Computed values

r2SCAN+rVV10 predicts that the (010) surface of Hf$_{2}$VCN$_{2}$ [Imm2, orthorhombic] (slab thickness = 8.9 Å) (remark: not the ground state; doubtful) has an electron work function of 2.9 eV.
DFT (LDA) gives the (10-10) surface of Ti$_{4}$Al$_{2}$CN [P-3m1, trigonal] (slab thickness = 13.0 Å) an electron work function of 3.7 eV.
DFT (LDA) gives the (010) surface of WMo [Imma] (6.7 Å film) an electron work function of 4.7 eV.
DFT-r2SCAN gives the (101) surface of CuAl2-type CrSb$_{2}$ [I4/mcm, tetragonal] (slab thickness = 10.8 Å) (remark: doubtful) an electron work function of 4.4 eV.
DFT-PBE gives the (10-10) surface of Ba$_{4}$HgCdSn$_{2}$ [R-3m, rhombohedral] (slab thickness = 8.7 Å) an electron work function of 2.8 eV.
DFT-PBEsol gives a thin film exposing the (11-20) face of TaN (thickness of about 9 Å, with substitution of the outermost Ta by W) an electron work function of 4.8 eV.
r2SCAN+rVV10 gives a two-dimensional crystal of monoclinic TaHfS2Te2 [P2/m, #10] (1-layer) an electron work function of 4.7 eV.
DFT-r2SCAN gives the (11-20) surface of MoRu [P-6m2, hexagonal] (slab thickness = 6.8 Å) an electron work function of 4.1 eV.
PBE+D3(BJ) gives the (0001) surface of LiMg$_{2}$ [P6$_{3}$/mmc, hexagonal] (slab thickness = 15.1 Å) an electron work function of 3.9 eV.
PBE+D3(BJ) gives a thin film exposing the (100) face of NaAlSi (thickness of about 8 Å, with substitution of the outermost Al by Sn) an electron work function of 3.7 eV.
DFT-PBE gives the (100) surface of Cu3Ti-type Cu$_{3}$Sn (slab thickness = 8.5 Å) an electron work function of 4.4 eV.
WC gives the (010) surface of Ni$_{2}$GeSi [P2$_{1}$/m, monoclinic] (slab thickness = 3.4 Å) an electron work function of 4.5 eV.
DFT (LDA) predicts that the (110) surface of GaSb (slab thickness = 6.5 Å) has an electron work function of 4.9 eV. As measured, it has a work function of 4.55 eV (single crystal, (110) face, p-type).
DFT-PBEsol predicts that a (110) film of RhPd (about 8 Å thick ({100} on the underlying cubic axes)) has an electron work function of 5.2 eV.
WC predicts that the (100) surface of MgFeF4 [Cmmm] (10.0 Å film) has an electron work function of 5.3 eV.
DFT-PBEsol predicts that the (110) surface of AuIn4 [Ccce] (8.3 Å film) has an electron work function of 4.0 eV.
DFT-PBE gives the (001) surface of W2MoSi6 [C222] (13.2 Å film) an electron work function of 4.3 eV.
vdW-DF-cx gives the (100) surface of Sr$_{4}$BiSb [I4mm, tetragonal] (slab thickness = 7.5 Å) an electron work function of 1.6 eV.
DFT-PBE gives the (010) surface of FeCoNi [Imm2] (3.5 Å film) an electron work function of 4.2 eV.
DFT-PBE gives the (100) surface of HfPtGe$_{2}$ [Pmn2$_{1}$, orthorhombic] (slab thickness = 7.7 Å) an electron work function of 4.3 eV.
DFT-PBEsol gives a thin film exposing the (110) face of HfCo (thickness of about 9 Å, with substitution of the outermost Hf by Fe) an electron work function of 4.6 eV.
optB88-vdW gives the (100) surface of MoGeSi [Cmmm] (9.3 Å film) an electron work function of 4.3 eV.
DFT (LDA) predicts that the (001) surface of AuSn$_{2}$ [I4/mmm, tetragonal] (slab thickness = 6.5 Å) has an electron work function of 4.7 eV.
DFT-r2SCAN gives a nanosheet of NbWS$_{4}$ [Pm, monoclinic] (4 monolayers) an electron work function of 6.1 eV.